Calculated properties

Compound, System, Functional, Remark, Initial-state O 1s core-level binding energy shift relative to the O average in the defect-free film [eV], "O 1s binding energy shift in the initial-state approximation, relative to the same atom without the defect [eV]"
amorphous ternary oxide containing gallium and zinc in a mole ratio of 2 to 1, "O atom (bonded to 2 Ga and 1 Zn; 2.63 Å from the defect) at an O vacancy (charge +2; the missing O was bonded to 2 Ga and 1 Zn; nearest metals Ga at 1.9 Å, Ga at 2.1 Å, Zn at 2.5 Å, Ga at 3.4 Å and Ga at 3.5 Å)", r2SCAN, "not checked against measurements; a learned potential made the glass; without the cell's charged background, about 0.2 eV higher per unit of positive charge; with the core hole its sign may differ", 0.35, 0.64
amorphous In-Zn oxide (In:Zn = 1:5), "O atom (bonded to 1 In and 3 Zn; to 1 In and 4 Zn without the defect; 2.14 Å from the defect) at an O vacancy (charge +2; the missing O was bonded to 4 Zn; nearest metals Zn at 1.9 Å, Zn at 2.0 Å, Zn at 2.1 Å, Zn at 2.9 Å and Zn at 3.3 Å)", r2SCAN, "not checked against measurements; a learned potential made the glass; without the cell's charged background, about 0.2 eV higher per unit of positive charge; with the core hole its sign may differ", -0.44, 0.23
amorphous oxide with a metal composition of In:Ga:Zn = 3:2:1, "O atom (bonded to 3 In and 1 Ga; 3.70 Å from the defect) at interstitial H (charge +1; as a hydroxyl; nearest metals Ga at 2.5 Å, In at 2.6 Å, Ga at 2.6 Å, In at 2.7 Å and In at 2.8 Å)", r2SCAN, "not checked against measurements; a learned potential made the glass; without the cell's charged background, about 0.2 eV higher per unit of positive charge; with the core hole its sign may differ", 0.18, 0.00
amorphous oxide with a metal composition of In:Ga:Zn = 1:4:1, "O atom (bonded to 1 In and 2 Ga; 2.69 Å from the defect) at an O vacancy holding one H (charge +1; as H on metal; the missing O was bonded to 3 Ga; nearest metals Ga at 1.8 Å, Ga at 2.0 Å, Ga at 2.5 Å, Ga at 3.4 Å and In at 3.6 Å)", r2SCAN, "not checked against measurements; a learned potential made the glass; without the cell's charged background, about 0.2 eV higher per unit of positive charge; with the core hole its sign may differ", 0.07, 0.17
amorphous ternary oxide containing indium and gallium in a mole ratio of 1 to 2, "O atom (bonded to 3 Ga; 2.28 Å from the defect) at an O vacancy holding two H (charge 0; as two H on metals; the missing O was bonded to 3 Ga; nearest metals Ga at 1.9 Å, Ga at 2.3 Å, Ga at 2.7 Å, Ga at 3.0 Å and Ga at 3.3 Å)", r2SCAN, not checked against measurements; a learned potential made the glass; includes a lasting rearrangement of the glass; with the core hole its sign may differ, -0.34, -0.38
amorphous ternary oxide containing gallium and zinc in a mole ratio of 1 to 1, "O atom (bonded to 2 Ga and 2 Zn; 3.31 Å from the defect) at interstitial H (charge +1; as a hydroxyl; nearest metals Zn at 2.3 Å, Ga at 2.6 Å, Ga at 2.6 Å, Zn at 2.6 Å and Zn at 2.7 Å)", r2SCAN, "not checked against measurements; a learned potential made the glass; without the cell's charged background, about 0.2 eV higher per unit of positive charge; with the core hole its sign may differ", 0.65, 0.14
amorphous oxide with a metal composition of In:Ga:Zn = 1:3:2, "O atom (bonded to 2 Ga and 1 Zn; 3.84 Å from the defect) at an O vacancy (charge 0; the missing O was bonded to 1 In and 2 Ga; nearest metals Ga at 1.8 Å, In at 1.8 Å, Ga at 2.8 Å, Ga at 3.3 Å and Zn at 3.3 Å)", r2SCAN, not checked against measurements; a learned potential made the glass; with the core hole its sign may differ, -0.02, -0.47